| formula | system | method | total net spin on calcium atoms [electrons] | total net spin on iron atoms [electrons] | total net spin on gallium atoms [electrons] | total net spin on nitrogen atoms [electrons] |
|---|---|---|---|---|---|---|
| wurtzite gallium nitride | Ca–Fe complex (Ca_{Ga}–Fe_{Ga}), defect charge 0, total spin 2, approximate point group Cs | PBEsol on HSE06 geometries | 0.01 | 3.11 | 0.17 | 0.71 |